Computed values

Q: What does transition-state theory on HSE06-D3(BJ)//r2SCAN+rVV10 give for Mo(C6H6)2 adsorbed on a full inhibitor layer of (dimethylamino)trimethylsilane (bound by SiMe3(NMe2) + H* → SiC3H9* + C2H7N; 2.8 per nm²), less one molecule per cell, on amorphous SiO₂ with 4.1 OH/nm² (A = 1.45 nm² per cell) (remark: not checked against measurements; a structure isn't fully relaxed; one patch of a glass that a learned potential made; the slab has a lower form; with estimated vibrations)?
A: The Arrhenius activation energy of molecular desorption (250 °C) is 0.68 eV, the log10 of the rate constant of molecular desorption in s⁻¹ (150 °C) is 8.3, the log10 of the rate constant of molecular desorption in s⁻¹ (250 °C) is 9.9 and the log10 of the rate constant of molecular desorption in s⁻¹ (350 °C) is 10.9.

Q: What does transition-state theory on HSE06-D3(BJ)//r2SCAN+rVV10 give for methanesulfonic acid adsorbed on amorphous Al₂O₃ with 7.2 OH/nm² (A = 1.11 nm² per cell) (remark: not checked against measurements; one patch of a glass that a learned potential made; the slab has a lower form)?
A: The Arrhenius activation energy of molecular desorption (250 °C) is 1.41 eV, the log10 of the rate constant of molecular desorption in s⁻¹ (150 °C) is 1.6, the log10 of the rate constant of molecular desorption in s⁻¹ (250 °C) is 4.9, the log10 of the rate constant of molecular desorption in s⁻¹ (350 °C) is 7.1 and the log10 of the rate constant of molecular desorption in s⁻¹ (450 °C) is 8.6.

Q: What does transition-state theory on r2SCAN+rVV10 give for bis(cyclopentadienyl)dimethylhafnium adsorbed on a full inhibitor layer of acetic acid (bound by AcOH + NH2* → C2H3O2* + NH3; 4.3 per nm²) on a-Si₃N₄ with 4.3 NH₂/nm² and 4.3 NH/nm² (A = 1.16 nm² per cell) (remark: not checked against measurements; one patch of a glass that a learned potential made; the slab has a lower form; with estimated vibrations)?
A: The Arrhenius activation energy of molecular desorption (250 °C) is 0.74 eV, the log10 of the prefactor of molecular desorption in s⁻¹ (250 °C) is 17.8, the log10 of the rate constant of molecular desorption in s⁻¹ (150 °C) is 8.9, the log10 of the rate constant of molecular desorption in s⁻¹ (250 °C) is 10.6 and the log10 of the rate constant of molecular desorption in s⁻¹ (350 °C) is 11.8.

Task: estimate the transition-state theory on r2SCAN+rVV10 result for HfI4 adsorbed on a full inhibitor layer of acetylacetone (enol) (bound by Hacac → C5H7O2* + ½ H2; 2.7 per nm²), less one molecule per cell, on pristine W(110) (A = 1.48 nm² per cell) (remark: not checked against measurements; with estimated vibrations).
Answer: Arrhenius activation energy of molecular desorption (250 °C) 3.65 eV, log10 of the prefactor of molecular desorption in s⁻¹ (250 °C) 18.8, log10 of the rate constant of molecular desorption in s⁻¹ (150 °C) -24.7, log10 of the rate constant of molecular desorption in s⁻¹ (250 °C) -16.4 and log10 of the rate constant of molecular desorption in s⁻¹ (350 °C) -10.7